Formula & Space group & Case & Method & Remark & Result \\
\hline
FeMnSi$_{2}$ & Fm$\bar{3}$m & In substitutional on Si, on 1 of 16 sublattice sites & PBEsol & doubtful & total magnetic moment per cell 2.341 μ_B; maximum local spin moment 0.202 μ_B \\
F$_{2}$O$_{4}$Pb$_{2}$Se & C2/c & P substitutional on O (site 1 of 2), on 1 of 16 sublattice sites & r2SCAN+rVV10 & - & total magnetic moment per cell 1 μ_B; maximum local spin moment 0.452 μ_B \\
alpha-La$_{2}$O$_{9}$W$_{2}$ & - & Ba substitutional on W (5-fold site), on 1 of 4 sublattice sites & r2SCAN+D3(BJ) & - & total magnetic moment per cell 4 μ_B; maximum local spin moment 0.859 μ_B \\
Cl$_{6}$Fr$_{2}$NaTl & Fm$\bar{3}$m & neutral Na-on-Tl antisite, 40-atom supercell & r2SCAN+D3(BJ) & doubtful: the cell's symmetry or starting geometry may have kept it from a lower structure & total magnetic moment per cell 2 μ_B; maximum local spin moment 0.240 μ_B \\
sphalerite SeZn & - & Ni substitutional on Zn, dopant: Ni, 12.5% & PBEsol+SOC & doubtful: the moment doesn't fit the electron count, so bands are partly filled on this k-mesh & total magnetic moment per cell 1.857 μ_B; maximum local spin moment 1.096 μ_B; magnitude of the largest atomic orbital magnetic moment 0.139 μ_B \\
CuO$_{3}$Si & Pmma & Nb substitutional on Si, on 1 of 8 sublattice sites & mBEEF & not the ground state & total magnetic moment per cell 7 μ_B; maximum local spin moment 0.682 μ_B \\
CsCo2Se2 & I4/mmm & Zn substituting for Co, 25% Zn & HSE06 & - & total magnetic moment per cell 7 μ_B; maximum local spin moment 2.289 μ_B \\
melilite-type CoGe$_{2}$O$_{7}$Sr$_{2}$ & - & neutral Co-on-Sr antisite, 48-atom supercell & optPBE-vdW & - & total magnetic moment per cell 15 μ_B; maximum local spin moment 2.574 μ_B \\
Ba$_{5}$Bi$_{2}$O$_{2}$ & P4/mmm & neutral O vacancy, 36-atom supercell & PBEsol & doubtful: the moment doesn't fit the electron count, so bands are partly filled on this k-mesh & total magnetic moment per cell 1.216 μ_B; maximum local spin moment 0.030 μ_B \\
Fr2CuF6 & Fm-3m & O substituting for F, 1 in 24 & HSE06 & - & total magnetic moment per cell 7 μ_B; maximum local spin moment 1.502 μ_B \\
ordered In$_{0.875}$Ga$_{0.125}$P$_{0.25}$As$_{0.75}$ & Pmm2 & neutral Ga-on-As antisite (site 2 of 4), 32-atom supercell & r2SCAN+rVV10 & doubtful: the moment doesn't fit the electron count, so bands are partly filled on this k-mesh & total magnetic moment per cell 0.602 μ_B; maximum local spin moment 0.106 μ_B \\
Ba$_{2}$O$_{5}$Sc$_{2}$ & Ima2 & neutral O vacancy (6-fold site), 36-atom supercell & r2SCAN & doubtful & total magnetic moment per cell 2 μ_B \\
ordered Mg$_{0.375}$Zn$_{0.625}$S$_{0.625}$Te$_{0.375}$ & P3m1 & Sb substitutional on S (site 5 of 5), on 1 of 15 sublattice sites & PBEsol & doubtful & total magnetic moment per cell 0.302 μ_B; maximum local spin moment 0.048 μ_B \\
AsNi$_{2}$O$_{6}$Sc & R3 & Ti substitutional on Sc, on 1 of 4 sublattice sites & r2SCAN & - & total magnetic moment per cell 1 μ_B; maximum local spin moment 1.627 μ_B \\
Al$_{2}$Ga$_{4}$InP$_{7}$ & R3m & neutral P vacancy (site 1 of 7), 42-atom supercell & r2SCAN & doubtful & total magnetic moment per cell 1 μ_B \\
Ga$_{2}$S$_{4}$Zn & P$\bar{4}$2m & As substitutional on S, on 1 of 16 sublattice sites & PBEsol & - & total magnetic moment per cell 1 μ_B; maximum local spin moment 0.349 μ_B \\
ordered In$_{0.25}$Al$_{0.75}$As$_{0.125}$Sb$_{0.875}$ & P3m1 & neutral Sb vacancy (site 5 of 7), 48-atom supercell & PBEsol & doubtful & total magnetic moment per cell 0.249 μ_B; maximum local spin moment 0.027 μ_B \\
CaCuW2O8 & P-1 & P substituting for O (site 4 of 4), 1 in 32 & r2SCAN+D3(BJ) & - & total magnetic moment per cell 3 μ_B; maximum local spin moment 0.684 μ_B \\
ordered Mg$_{0.5}$Cd$_{0.5}$In$_{2}$O$_{4}$ & R3m & neutral In vacancy (4-fold site), 28-atom supercell & r2SCAN & - & total magnetic moment per cell 3 μ_B; maximum local spin moment 0.577 μ_B \\
Cl$_{2}$Mn$_{2}$S & C2/m & Fe substitutional on Mn, on 1 of 12 sublattice sites & r2SCAN+rVV10 & - & total magnetic moment per cell 1 μ_B; maximum local spin moment 4.462 μ_B \\
ordered Ga$_{0.5}$Al$_{0.5}$As$_{0.875}$Sb$_{0.125}$ & Cm & neutral Al vacancy (site 4 of 4), 32-atom supercell & PBEsol & doubtful & total magnetic moment per cell 0.351 μ_B; maximum local spin moment 0.085 μ_B \\
FeLa$_{2}$O$_{6}$Sn & R$\bar{3}$ & neutral Fe-on-La antisite, 40-atom supercell & r2SCAN+rVV10 & not the ground state & total magnetic moment per cell 21 μ_B \\
Cs$_{2}$S$_{2}$Se & Cmc2$_{1}$ & neutral Cs vacancy (site 1 of 2), 40-atom supercell & r2SCAN+rVV10 & - & total magnetic moment per cell 1 μ_B; maximum local spin moment 0.101 μ_B \\
NbO$_{5}$V & Pnma & Ir substitutional on Nb, on 1 of 4 sublattice sites & PBEsol & doubtful: the moment doesn't fit the electron count, so bands are partly filled on this k-mesh & total magnetic moment per cell 1.5 μ_B; maximum local spin moment 0.566 μ_B \\
As$_{4}$BrKO$_{6}$ & P6/mmm & Sn substitutional on As, on 1 of 12 sublattice sites & optB86b-vdW & - & total magnetic moment per cell 1 μ_B; maximum local spin moment 0.360 μ_B \\
double perovskite CrMn$_{2}$O$_{6}$Sb & - & neutral Mn vacancy, 40-atom supercell & PBEsol & not the ground state & total magnetic moment per cell 45 μ_B; maximum local spin moment 4.191 μ_B \\
F$_{7}$NiRb$_{3}$ & P4/mbm & O substitutional on F (6-fold site), on 1 of 28 sublattice sites & MS0 & - & total magnetic moment per cell 1 μ_B \\
BrI$_{2}$KSr & Cmcm & neutral Sr-on-I antisite, 30-atom supercell & PBEsol & doubtful: the moment doesn't fit the electron count, so bands are partly filled on this k-mesh & total magnetic moment per cell 0.523 μ_B; maximum local spin moment 0.083 μ_B \\
AlCr & Fd$\bar{3}$m & Fe substitutional on Cr, on 1 of 16 sublattice sites & LAK & doubtful: the moment doesn't fit the electron count, so bands are partly filled on this k-mesh & total magnetic moment per cell 0.730 μ_B; maximum local spin moment 3.229 μ_B \\
Ba$_{3}$NiO$_{4}$ & R$\bar{3}$c & C substitutional on Ni, on 1 of 4 sublattice sites & r2SCAN & - & total magnetic moment per cell 4 μ_B; maximum local spin moment 1.132 μ_B \\
ordered Mg$_{0.5}$Zn$_{0.5}$O & I$\bar{4}$2d & neutral Mg vacancy, biaxial ε$_{∥}$ = +0.75% on (001), 32 atoms/cell & LDA & - & total magnetic moment per cell 2 μ_B; maximum local spin moment 0.351 μ_B \\
ordered Hg$_{0.5}$Zn$_{0.5}$S$_{0.75}$Se$_{0.25}$ & Pm & neutral Zn vacancy (next to 3 S and 1 Se), 32-atom supercell & r2SCAN & doubtful & total magnetic moment per cell 0.146 μ_B; maximum local spin moment 0.054 μ_B \\